Substitutional Pt on the Ga site in GaN (gallium(III) nitride) (charge +2, spin 1/2, about Cs symmetry, nucleus: N with 3 Ga at 1.97 to 2.02 Å and 1 Pt at 1.98 Å, 1.98 Å from the atom with the most spin, mean of 2 alike) was studied in hybrid DFT (HSE06), where its net p spin on the atom (in its PAW sphere) equals 0.131 electrons.

gaseous Ru(CO)3(py) (name: tricarbonyl(pyridine)ruthenium) was studied in G0W0@ωB97X-D3(BJ)//ωB97X-D3(BJ) (remark: not checked against measurements), where its binding energy of occupied level 13 (counted from the highest, with levels of like energy grouped) equals 15.1 eV, its binding energy of occupied level 14 (counted from the highest, with levels of like energy grouped) equals 15.5 eV, its binding energy of occupied level 15 (counted from the highest, with levels of like energy grouped) equals 15.8 eV, its binding energy of occupied level 16 (counted from the highest, with levels of like energy grouped) equals 17.1 eV, its binding energy of occupied level 17 (counted from the highest, with levels of like energy grouped) equals 17.2 eV and its binding energy of occupied level 18 (counted from the highest, with levels of like energy grouped) equals 17.9 eV.

Substitutional As on the Si site next to a Si-on-C antisite defect in 4H-carborundum (4H polytype, charge 0, spin 1/2, on the hexagonal site of C and the quasi-cubic site of Si, about Cs symmetry, nucleus: C with 3 Si at 1.87 Å and 1 As at 1.98 Å, 1.98 Å from the atom with the most spin) was studied in hybrid DFT (HSE06) (remark: this charge is never the stable one), where its principal ¹³C hyperfine value (smallest in size) equals 88.4 MHz, its principal ¹³C hyperfine value (middle in size) equals 88.5 MHz, its principal ¹³C hyperfine value (largest in size) equals 118 MHz and its core-polarization part of the isotropic ¹³C hyperfine coupling equals -9.68 MHz.

Within DFT (r2SCAN), a Zn atom (neighbours O at 1.94, 2.00 and 2.00 Å; H at 1.61 Å; nearest metal Ga at 2.81 Å; 1.61 Å from the defect) at an O vacancy with one H 2.2 Å away (charge -1; as H on metal; the missing O was bonded to 1 In, 1 Ga and 1 Zn; the metals nearest to the vacant site are In at 1.6 Å, Ga at 1.7 Å, Zn at 2.5 Å, Zn at 2.7 Å and Ga at 3.7 Å) in amorphous form of InGaZnO4 (remark: not checked against measurements; a learned potential made the glass; metals trap two of the electrons, and in HSE06 such forms are almost never as stable as charge +1; without the cell's charged background, about 0.2 eV higher per unit of positive charge; with the core hole its sign may differ) is found to have an initial-state Zn 1s binding-energy shift (relative to its element's mean in the defect-free film) of 0.67 eV and an initial-state Zn 1s binding-energy shift (relative to the same atom without the defect) of 0.23 eV.

The reaction Cl(g) + H* → HCl(g) (abstraction by a radical) at a surface Ge atom on Ge(110) surface covered with adsorbed hydrogen (surface cell area 1.36 nm²) was studied in HSE06-D3(BJ)//r2SCAN+rVV10 with a CCSD(T) cluster correction (remark: r2SCAN+rVV10 missed its lab check on barriers; no saddle was found), where its overall barrier (largest rise from any state to a later one, desorption included) equals 0.17 eV.

Within r2SCAN+rVV10, (Zn, Zr) co-doped layered hexagonal AlN with 8.33% Zn and 8.33% Zr on the cation sites, layers held flat (pinned to the wurtzite polymorph's (0001) surface mesh, biaxial in-plane strain of +2%, cation disorder from a single Al40Zn4Zr4N48 SQS) is found to have an effective coordination number of Al of 3.8, a mean bond length of Al of 1.879 Å, an effective coordination number of Zn of 3.9, a mean bond length of Zn of 2.000 Å, an effective coordination number of Zr of 4.4 and a mean bond length of Zr of 2.049 Å.

The reaction Sr(NH3)* + 2 F* → Sr vacancy + SrF2(NH3)(g) at a top Sr atom (originally bonded to 7 F) on SrF2(111) slab (surface unit cell of 1.29 nm²) was studied in rev-vdW-DF2//r2SCAN+rVV10 (remark: not checked against measurements), where its desorption energy of the etch product equals 5.91 eV.

An O atom (bonded to 1 In, 2 Ga and 1 Zn; to 1 In, 1 Ga and 1 Zn without the defect; 3.61 Å from the defect) at an O vacancy holding one H (charge -1; as H on metal; the missing O was bonded to 1 In, 2 Ga and 1 Zn; nearest metals Zn at 1.6 Å, Ga at 2.0 Å, Ga at 2.1 Å, In at 2.5 Å and Ga at 2.9 Å) in amorphous mixed oxide of indium, gallium and zinc in the atomic proportions 2:3:1 was studied in HSE06 on r2SCAN geometries (remark: such values missed their lab check; a learned potential made the glass; it may ionize in a larger cell; metals trap two of the electrons, and in HSE06 such forms are almost never as stable as charge +1), where its quadrupole coupling C_Q of ¹⁷O equals -3.97 MHz.

As-doped GaN (P63mc, 6.25% of N sites substituted, 2.7×10²¹ cm⁻³) (neutral dopants in a periodic supercell, undoped r2SCAN lattice parameters, without SOC) was studied in HSE06 on r2SCAN geometries (remark: not checked against measurements; the valence band edge is ill-defined), where its calculated mean energy of the second-lowest impurity band in the gap (above the valence band edge) equals 0.78 eV, its calculated bottom of the second-lowest impurity band in the gap (above the valence band edge) equals 0.06 eV, its calculated top of the second-lowest impurity band in the gap (above the valence band edge) equals 1.31 eV, its filling of the second-lowest impurity band in the gap equals 100 %, its share on As of the second-lowest impurity band in the gap equals 31 % and its share on As's neighbors of the second-lowest impurity band in the gap equals 25 %.

An O atom (bonded to 1 Ga and 3 Zn; 2.70 Å from the defect) at interstitial H (charge -1; as a hydroxyl; nearest metals In at 2.4 Å, Zn at 2.4 Å, In at 2.5 Å, Ga at 2.6 Å and In at 3.1 Å) in amorphous mixed oxide of indium, gallium and zinc in the atomic proportions 3:2:1 was studied in LAK on r2SCAN geometries (remark: such values missed their lab check; a learned potential made the glass; metals trap two of the electrons, and in HSE06 such forms are almost never as stable as charge +1; the sign means little, as η is near 1), where its quadrupole coupling C_Q of ¹⁷O equals 3.72 MHz.

The reaction O(surface) + 2 HBr(g) → 2 Br(surface) + H2O(g) on initially clean anatase TiO2(001) after substitution of 7.0 O atoms per nm², each by 2 Br (surface unit cell of 1.28 nm²) was studied in r2SCAN+rVV10 (remark: not checked against measurements; a rebuilt layer, which a real surface needn't reach; the starting surface has a lower form), where its mean reaction energy (from zero up to this coverage) equals -0.94 eV and its mean reaction energy (from 5.5 per nm² up to this coverage) equals 0.01 eV.

Within r2SCAN ΔSCF on r2SCAN+rVV10 geometries, an N atom (in C4H12NSi; bonded to 2 C and Si, and to Zn of the surface) of the adsorbed product of the step SiH2(NEt2)2 → SiH2(NEt2)* + NEt2* on clean (10-10) surface of wurtzite ZnO (surface coverage 0.75 nm⁻²) (remark: its lab check passed, but had no case like this; the product may have lower forms) is found to have a core-level N 1s binding energy (from the vacuum level of the adsorbate-free surface, calibrated to one measured line) of 404.62 eV.

Within DFT (r2SCAN), an O atom (bonded to 4 In; 3.65 Å from the defect) at interstitial H (charge -1; as H on metal; nearest metals Zn at 1.6 Å, In at 1.9 Å, Zn at 2.1 Å, Zn at 2.6 Å and Zn at 3.2 Å) in amorphous In-Zn oxide (In:Zn = 1:2) (remark: such values missed their lab check; a learned potential made the glass; usually not the lowest form at this charge; the sign means little, as η is near 1) is found to have a quadrupole coupling C_Q of ¹⁷O of 0.74 MHz and a field-gradient asymmetry η of 0.93.

Ir diffusing interstitially in VN (vanadium mononitride) (P-6m2, No. 187) was studied in DFT (r2SCAN) (remark: not checked against measurements; a lower path may be missing), where its migration barrier (along [001]) equals 0.97 eV, its upper bound on the migration barrier (in all three dimensions) equals 1.21 eV and its solution energy at the highest saddle (against bulk Ir) equals 14.50 eV.

the splitting of the Si–N linkage of Si(NHSiH3)(NH2)2-NHSiH3 (a molecular model of silicon nitride) by a pair of HF molecules in aqueous media (1 M pre-complexed etchant, +3 explicit H2O, associative route) was studied in ωB97M-V/SMD//B3LYP-D4 (remark: this method missed its lab check), where its electronic energy of the third intermediate relative to the separated reactants (adduct) equals -178.6 kJ/mol, its electronic energy of the fourth transition state relative to the separated reactants (H transfer) equals -141.5 kJ/mol, its electronic energy of the fourth intermediate relative to the separated reactants (adduct) equals -151.8 kJ/mol, its electronic energy of the fifth transition state relative to the separated reactants (H transfer) equals -137.8 kJ/mol, its electronic energy of the fifth intermediate relative to the separated reactants (adduct) equals -159.6 kJ/mol and its electronic energy of the sixth transition state relative to the separated reactants (Si-N breaks) equals -134.9 kJ/mol.

A Si atom (in Cl5H5HfN3Si2; bonded to 2 N, 2 Cl and Si) of the adsorbed product of the step Hf-N-H* + Si2Cl6 → Hf-N-Si(SiCl3)Cl2* + HCl (earlier: HfCl4 binds at N-H and loses Cl as HCl, then NH3 replaces the grafted group's Cl with NH2, releasing HCl (three times); SiCl3 = trichlorosilyl) on β-Si3N4(0001) surface with 6.0 NH2 and 6.0 NH groups per nm² (surface coverage 0.67 nm⁻²) was studied in HSE06 ΔSCF on r2SCAN+rVV10 geometries (remark: not checked against measurements; the product may have lower forms), where its core-level Si 2p3/2 binding-energy shift (relative to Si bonded to 3 Cl and Si in gaseous Si2Cl6) equals -4.28 eV.

(Li, Ta) co-doped layered hexagonal GaN with 12.5% Li and 12.5% Ta on the cation sites, layers held flat (fully relaxed Ga36Li6Ta6N48 supercell, one special quasi-random structure) was studied in r2SCAN+rVV10 (remark: the same calculation in HSE06 missed its lab check), where its calculated band gap (counting any defect levels) equals 0.9 eV.

The reaction Si-O + H2 → Si-H + H-O of one molecule with one Si-O bond in amorphous La2Si2O7 network (mean of representative bonds, n = 3) was studied in r2SCAN+rVV10 (remark: this method missed its lab check on reaction energies; a learned potential made the glass; the search is unsure in glasses with a metal; at some sites the attacked bond doesn't fully break), where its reaction energy (from the free gas and the empty glass, negative if favourable) equals 1.57 eV.

Within harmonic transition-state theory on RPBE//rev-vdW-DF2, the dissociation of adsorbed SiH3N(CH3)2 into adsorbed SiH2N(CH3)2 and adsorbed H on the Si-terminated (111) surface of CoSi2 precovered with 3.4 ethylcyclopentadienyl (EtCp) per nm² (1.49 nm² surface supercell) (remark: the layer has a lower arrangement that the search missed; the barrier may be too high, as the path starts above the reactants' lowest state; may be too fast, as any rise to the separated fragments isn't counted) is found to have a log10 of the reaction probability per collision from the gas (300 °C, if the layer doesn't block it) of -35.4.

Cd on Sn's site in rutile SnO2 (P42/mnm) (charge 0, spin 1, about D2h symmetry, nucleus: Sn with 6 O at 2.06 Å, 3.72 Å from the atom with the most spin, mean of 4 alike) was studied in hybrid DFT (HSE06), where its net spin on the atom (in its Voronoi cell) equals -0.001 electrons.

Within HSE06 on r2SCAN+rVV10 geometries, polar orthorhombic (Pca21) Hf0.5Zr0.5O2 with Sr on 3.12% of the cation sites and compensating vacancies on 1.56% of the O sites ((111) film, +1% biaxial strain, Zr16Hf15SrO63 SQS cell, homogeneous polarization switching via Pbcm with O crossing the cation planes) (remark: not checked against measurements) is found to have a switching barrier of 176.9 meV per formula unit.

A substitutional Mo impurity in diamond (carbon) (charge +1, spin 1/2, about C2v symmetry, nucleus: Mo with 12 C at 1.85 to 2.57 Å, part of the defect and with the most spin) was studied in PBEsol on HSE06 geometries (remark: not checked against measurements), where its quadrupole coupling eQVzz/h of ⁹⁵Mo equals -4.88 MHz.

Within r2SCAN+rVV10//rev-vdW-DF2, W(CH3)6 on Si-terminated tetragonal WSi2(112) with 18.5 preadsorbed W atoms per nm² (1.24 nm² surface supercell) (remark: the same calculation in rev-vdW-DF2 missed its lab check on clean surfaces; an adsorbed state may be short-lived; it may split as it lands; the layer is metastable; it binds differently on the clean surface) is found to have a change in adsorption energy from the clean surface (positive if weaker) of -4.30 eV.

the reaction Rh(hfac)(CO)2* → Rh(CF3C(O)CC(CF3)O)(CO)2* + H* on Rh(111) precovered with 23.5 B per nm² (1.57 nm² cell, hfac: hexafluoroacetylacetonate) was studied in harmonic transition-state theory on rev-vdW-DF2 (remark: this method missed its lab check on clean surfaces' barriers; the layer has a lower arrangement that the search missed; the barrier may be too high, as the path starts above the reactants' lowest state; the surface itself rearranges; the layer rearranges into a higher form than its reference, and a lower one may exist; the search may have missed a lower arrangement of the layer; only an estimate, as no saddle converged; may be too fast, as any rise to the separated fragments isn't counted), where its log10 of the reaction probability per collision from the gas (300 °C) equals 0.0.

Within LAK on r2SCAN geometries, InAs (F-43m) with Sc on 3.12% of the In sites (5.6×10²⁰ cm⁻³) (periodic array of neutral dopants, at the undoped r2SCAN+rVV10 lattice, no spin-orbit coupling) (remark: not checked against measurements) is found to have a mean energy of the Sc d level in the conduction band (above the valence band edge) of 2.21 eV, a bottom of the Sc d level in the conduction band (above the valence band edge) of 1.96 eV, a top of the Sc d level in the conduction band (above the valence band edge) of 3.02 eV, a filling of the Sc d level in the conduction band of 0.0 % and a share on Sc of the Sc d level in the conduction band of 49 %.

An ordered monolayer of the thiol C8H18S (R-SH → RS* + H*, R = octyl, H* on a surface anion) on pristine (0001) surface of hexagonal La2O3 (2-molecule cell, 3.74 molecules/nm²) was studied in optB88-vdW on rev-vdW-DF2 geometries (remark: this kind of calculation missed its lab check; such changes were mostly too negative; includes a rearrangement of the surface), where its change in work function on coating (the step in the vacuum level, with no band bending) equals -0.41 eV.

Within r2SCAN on HSE06 geometries, Be on Ga's site next to interstitial H in beta-Ga2O3 (C2/m) (charge +1, spin 1/2, on the Ga site with 4 O at a mean 1.84 Å, about C1 symmetry, nucleus: Ga with 6 O at 1.91 to 2.11 Å, 2.11 Å from the atom with the most spin) (remark: the isotropic part lacks core polarization; in a test radical the isotropic part was over 25% off the all-electron value) is found to have an isotropic ⁶⁹Ga hyperfine coupling a of -36.1 MHz and an axial ⁶⁹Ga hyperfine coupling b (A∥ = a + 2b) of -0.65 MHz.

Within DFT (PBEsol), an uncharged 180° domain wall in an SnS-type monolayer of Pb2STe (Pb and S above, Pb and Te below) (initial wall position on a row containing the top metal, 6-cell supercell holding two walls) (remark: not checked against measurements; the wall may be at a saddle, and functionals differ widely) is found to have a wall energy (negative if stripes are preferred) of 15.92 meV/Å and a peak polar displacement between the walls as a share of the uniform layer's of 1.05.

the reaction Cu(hfac)2* → Cu(hfac)* + hfac* on Al-terminated θ-CuAl2(001) precovered with 21.9 Cu per nm² (1.83 nm² cell, hfac: hexafluoroacetylacetonate) was studied in RPBE//rev-vdW-DF2 (remark: the surface itself rearranges; counts from the reactant's rearranged layer; the layer is metastable; only an estimate, as no saddle converged), where its energy of the transition state relative to the gas-phase reactant equals 0.24 eV.

Within r2SCAN molecular dynamics, the recoil ejection of HfF from the surface of a-HfO2 with OH at 6.7 per nm², then fluorine-substituted (F for OH, 5.0 per nm²) (one trajectory at a recoil energy of 26.71 eV, collective outward-normal kick to HfF including bridging ligands, 5 Hf-O and 1 F-Hf surface bonds, Hf 4.36 Å below the highest atom, 1.19 nm² cell, 0 K, departing species defined as the kicked atoms and any ligands hanging on them, excluding any that split off) (remark: may be off, as the trajectory didn't conserve energy well; a learned potential made the glass) is found to have a kinetic energy of the departing fragment along the normal (at 241.3 fs) of 1.66 eV, a kinetic energy of the departing fragment along the normal (at 280 fs) of 2.00 eV, a kinetic energy of the departing fragment along the normal (at 322 fs) of 0.91 eV, a kinetic energy of the departing fragment along the normal (at 364 fs) of 1.19 eV and a kinetic energy of the departing fragment along the normal (at 410.5 fs) of 1.62 eV.

Substitutional Na on the Cu site next to substitutional Zn on the Cu site in cuprite dicopper oxide (most stable geometry for each charge state) was studied in HSEsol (remark: the supercell may bias an open shell's anisotropy; not checked against measurements), where its slope of the formation energy with tensile biaxial strain in the (001) plane (charge 0, minimum over orientations) equals -14 meV/%, its slope of the formation energy with tensile biaxial strain in the (001) plane (charge 0, maximum over orientations) equals -12 meV/%, its slope of the formation energy with tensile strain under uniaxial stress along [110] (charge 0, minimum over orientations) equals -12 meV/% and its slope of the formation energy with tensile strain under uniaxial stress along [110] (charge 0, maximum over orientations) equals 1 meV/%.

Ir(EtCp)(chd) adsorbed on Ir(111) precovered with 3.7 NH per nm² (1.61 nm² cell, chd: 1,3-cyclohexadiene) was studied in r2SCAN+rVV10//rev-vdW-DF2 (remark: the same calculation in rev-vdW-DF2 missed its lab check on clean surfaces; the layer has a lower arrangement that the search missed; the search may have missed a lower arrangement of the layer; it binds differently on the clean surface), where its change in adsorption energy from the clean surface (positive if weaker) equals 0.55 eV.